Task: estimate the HSE result for Ho5Os2Te2 (space group Cmcm) (remark: 4f levels left out).
Answer: theoretical band gap 0.0 eV

Q: What does an optimally tuned hybrid (PBE-based) give for orthorhombic perovskite ScAlO₃?
A: The theoretical excess of the least direct gap over the band gap, by the optimally tuned hybrid is 0.17 eV, the tuned share of exact exchange at short range is 30.3 % and the spread of the Wannier function that it's tuned on is 0.99 Å².